First-principles data

- Zr-Ag-In compound Zr$_2$AgIn (P4/mmm): PBEsol (remark: without LO-TO splitting) highest Γ-point phonon frequency 186 cm-1
- Sr-Ga compound Sr$_5$Ga$_2$ (C2/c): PET-OMAD-S (machine-learned potential) (remark: without LO-TO splitting) highest Γ-point phonon frequency 130 cm-1
- La8CuSn2 (P-1): r2SCAN (remark: without LO-TO splitting) highest Γ-point phonon frequency 135 cm-1
- CaTlTeI (R3m): rVV10 (remark: without LO-TO splitting) highest Γ-point phonon frequency 184 cm-1
- Ir-Rh-In compound IrRh$_2$In$_3$ (Cmmm): PBEsol (remark: without LO-TO splitting) highest Γ-point phonon frequency 198 cm-1
- Hf-Mo-Pd compound Hf$_4$MoPd (P4/mmm): MACE-MPA-0 (machine-learned potential) (remark: without LO-TO splitting) highest Γ-point phonon frequency 142 cm-1
- ZrPd2Zn2 (P4/mbm): PBEsol (remark: without LO-TO splitting) highest Γ-point phonon frequency 271 cm-1
- scandium gallium oxide Sc$_3$GaO (P6$_3$/mmc): PBEsol (remark: without LO-TO splitting) highest Γ-point phonon frequency 609 cm-1
- ordered GaTe$_{0.25}$Se$_{0.25}$S$_{0.5}$ (Pm): rVV10 (remark: without LO-TO splitting) highest Γ-point phonon frequency 313 cm-1
- tantalum nickel phosphide TaNi$_4$P$_2$ (P4$_2$/mnm): PBEsol (remark: without LO-TO splitting) highest Γ-point phonon frequency 441 cm-1
- Au-Cu compound Au$_6$Cu$_7$ (R$\bar{3}$m): EAM (force field) (remark: without LO-TO splitting) highest Γ-point phonon frequency 342 cm-1
- Cr-Rh compound CrRh$_2$ (I4$_1$/amd): PBEsol (remark: without LO-TO splitting) highest Γ-point phonon frequency 262 cm-1